DFT results

Q: What does PBEsol on r²SCAN geometries give for an extra Re atom in amorphous Ti47N33O20 (relaxed from the largest voids, mean over sites) (remark: the same calculation in r2SCAN missed its lab check; a learned potential made the glass; a lower path may be missing; other atoms move most in some hops; single hops understate the barrier to diffusion)?
A: The single-hop diffusion barrier, easiest hop is 1.95 eV and the solution energy at the transition state of the lowest-barrier hop (bulk Re reference) is 3.76 eV.

Task: estimate the r²SCAN molecular dynamics result for one impact of a neutral 25 eV Kr atom on GaN(0001) surface with Cl at three-quarter coverage with respect to the top Ga layer (perpendicular incidence, path 1.42 Å from Cl lying 1.8 Å above the top and 0.16 Å from Ga lying 0.1 Å below the top, slab temperature 0 K) (remark: one trajectory, not a mean).
Answer: maximum depth d_max of Kr below the topmost host atom (negative above it) -1.10 Å, minimum projectile–Cl distance along the trajectory 2.11 Å, minimum projectile–Ga distance along the trajectory 1.88 Å, minimum projectile–N distance along the trajectory 2.37 Å, maximum N recoil energy in the slab 0.50 eV and maximum Ga recoil energy in the slab 5.20 eV

Task: estimate the PBEsol at r²SCAN's lattice result for the chlorine-hydrogen pair (Cl_Te–H_i) in sphalerite-type cadmium telluride (Cs geometry, charge q = 0).
Answer: ⟨d(H–Cd)⟩ (defect H, 2 neighbors, 64-site cell, 1 k-point) 1.891 Å and ⟨d(Cl–Cd)⟩ (defect Cl, 2 neighbors, 64-site cell, 1 k-point) 2.607 Å

Task: estimate the r²SCAN ΔSCF on r²SCAN+rVV10 geometries result for a C atom (bonded to 2 H, N and C; one of 4 alike) of intact adsorbed SiH2(NEt2)2 on dehydrated a-SiO2 (strained, exposed Si sites, 1.4 free OH nm⁻²) (adsorbate coverage of 0.69 per nm²) (remark: not checked against measurements; one small patch, and a learned potential made the glass; the surface is metastable, as it has a lower form; at best metastable, as a reacted form is lower).
Answer: core-level C 1s binding-energy shift relative to C bonded to 2 H, N and C in gaseous SiH2(NEt2)2 0.93 eV, initial-state part of the C 1s shift (relative to C bonded to 2 H, N and C in gaseous SiH2(NEt2)2) 1.52 eV and final-state (screening) part of the C 1s shift (relative to C bonded to 2 H, N and C in gaseous SiH2(NEt2)2) -0.59 eV

Task: estimate the r²SCAN result for an O atom (bonded to 3 In; 3.69 Å from the defect) at an O vacancy (charge +2; the missing O was bonded to 2 In and 1 Ga; nearest metals In at 1.7 Å, Ga at 2.1 Å, In at 2.5 Å, Ga at 2.8 Å and Zn at 3.0 Å) in amorphous In-Ga-Zn oxide (In:Ga:Zn = 2:3:1) (remark: not checked against measurements; a learned potential made the glass; includes a lasting rearrangement of the glass; without the cell's charged background, about 0.2 eV higher per unit of positive charge; with the core hole its sign may differ).
Answer: initial-state oxygen 1s core-electron binding energy minus its mean value in the film without defects -0.47 eV and O 1s BE shift (initial state only, same atom, defective minus pristine) -0.07 eV

Task: estimate the HSE06 result for technetium incorporated on the gallium sublattice in monoclinic gallium oxide (charge +1, spin 3/2, on the Ga site with 6 O at a mean 2.00 Å, about Cs symmetry, nucleus: Ga with 4 O at 1.82 to 1.86 Å, 3.38 Å from the atom with the most spin, mean of 2 alike, the lower in isotropic coupling's size of 2 such) (remark: the isotropic part lacks core polarization).
Answer: A_iso(⁶⁹Ga) 10.2 MHz and Ga-69 dipolar hyperfine constant A_dip (A∥ = A_iso + 2A_dip) 1.09 MHz

Q: What does PBE0-D3(BJ)//ωB97X-D3(BJ) give for the oxygen-transfer redox reaction CuI(g) + N2O(g) → CuOI(g) + N2(g) (remark: the same calculation in ωB97M-V missed its lab check on activation energies; spin-contaminated; a lower saddle may exist; a far lower saddle may exist)?
A: The enthalpy of the singlet transition state relative to the separated reactants at 298 K is 115.6 kJ/mol.

Q: What does HSE06-D3(BJ)//r²SCAN+rVV10 give for the etch step (*NH)(*O)SiF2 + HF(g) + HF(g) → (*NH)SiF3 + *OH + HF(g) (HF breaking the Si-O back bond, with a second HF as the proton's relay; once the site has reacted with 1 HF) on amorphous Si2N2O surface with 1.7 NH2/nm², 3.4 OH/nm² and 3.4 NH/nm² (at the Si initially bonded to F at 1.58 and 1.60 Å, O at 1.62 Å and N at 1.68 Å, breaking its 1.62 Å bond, 1.18 nm² cell) (remark: not checked against measurements; a better way to the gas may need less; its edge-sharing tetrahedra may be unusually reactive; one patch of a glass that a learned potential made; one site of one small amorphous model; the surface is metastable, as it has a lower form)?
A: The desorption energy of the gas-phase product is 0.62 eV.